{"formula": "C₁₃H₉BF₂N₂O", "sg": "Cc, #9", "xc": "r2SCAN+rVV10", "unsigned quadrupole coupling constant (QCC) of O [MHz]": 8.07, "position of the highest-frequency peak in the oxygen NQR spectrum [MHz]": 2.42}
{"formula": "SrZnSnF₆", "sg": "P312, #149", "xc": "r2SCAN", "unsigned quadrupole coupling constant (QCC) of Zn [MHz]": 1.11, "position of the highest-frequency peak in the zinc NQR spectrum [MHz]": 0.334, "electric field gradient Vzz at Sn [×10²¹ V/m²]": 0.39, "Sn quadrupolar asymmetry parameter ηQ": 0.00, "electric field gradient Vzz at F [×10²¹ V/m²]": 6.76, "F quadrupolar asymmetry parameter ηQ": 0.51}
{"formula": "Rb₂Au₂TiS₄", "sg": "P4₂/mcm, #132", "xc": "r2SCAN+rVV10", "unsigned quadrupole coupling constant (QCC) of Ti [MHz]": 6.19, "position of the highest-frequency peak in the titanium NQR spectrum [MHz]": 1.33, "electric field gradient Vzz at S [×10²¹ V/m²]": 7.60, "S quadrupolar asymmetry parameter ηQ": 0.59, "unsigned quadrupole coupling constant (QCC) of S [MHz]": 12.7, "position of the highest-frequency peak in the sulfur NQR spectrum [MHz]": 6.74}
{"formula": "MgBeSi₂As₄", "sg": "I4̄, #82", "xc": "r2SCAN", "unsigned quadrupole coupling constant (QCC) of Be [MHz]": 0.143, "position of the highest-frequency peak in the beryllium NQR spectrum [MHz]": 0.072, "electric field gradient Vzz at As [×10²¹ V/m²]": -19.8, "As quadrupolar asymmetry parameter ηQ": 0.69, "unsigned quadrupole coupling constant (QCC) of As [MHz]": 149, "position of the highest-frequency peak in the arsenic NQR spectrum [MHz]": 80.1}
{"formula": "Ba₂Ca₃Al₃Ge₄", "sg": "P6̄2m, #189", "xc": "r2SCAN", "unsigned quadrupole coupling constant (QCC) of Ca [MHz]": 0.650, "position of the highest-frequency peak in the calcium NQR spectrum [MHz]": 0.139, "electric field gradient Vzz at Al [×10²¹ V/m²]": -0.88, "Al quadrupolar asymmetry parameter ηQ": 0.89, "unsigned quadrupole coupling constant (QCC) of Al [MHz]": 3.11, "position of the highest-frequency peak in the aluminum NQR spectrum [MHz]": 0.838}
{"formula": "CuAlTeS", "sg": "I2₁2₁2₁, #24", "xc": "r2SCAN", "unsigned quadrupole coupling constant (QCC) of Al [MHz]": 0.947, "position of the highest-frequency peak in the aluminum NQR spectrum [MHz]": 0.264, "electric field gradient Vzz at Te [×10²¹ V/m²]": 18.9, "Te quadrupolar asymmetry parameter ηQ": 0.72, "electric field gradient Vzz at S [×10²¹ V/m²]": -5.98, "S quadrupolar asymmetry parameter ηQ": 0.41}
{"formula": "Ba₂AsBr", "sg": "R3̄m, #166", "xc": "r2SCAN+rVV10", "unsigned quadrupole coupling constant (QCC) of As [MHz]": 24.5, "position of the highest-frequency peak in the arsenic NQR spectrum [MHz]": 12.2, "electric field gradient Vzz at Br [×10²¹ V/m²]": -2.52, "Br quadrupolar asymmetry parameter ηQ": 0.00, "unsigned quadrupole coupling constant (QCC) of Br [MHz]": 18.8, "position of the highest-frequency peak in the bromine NQR spectrum [MHz]": 9.39}
{"formula": "SrCaCdBr6", "sg": "P-31c", "xc": "r2SCAN+rVV10", "unsigned quadrupole coupling constant (QCC) of Ca [MHz]": 0.270, "position of the highest-frequency peak in the calcium NQR spectrum [MHz]": 0.058, "electric field gradient Vzz at Cd [×10²¹ V/m²]": -0.20, "Cd quadrupolar asymmetry parameter ηQ": 0.00, "electric field gradient Vzz at Br [×10²¹ V/m²]": -13.6, "Br quadrupolar asymmetry parameter ηQ": 0.98}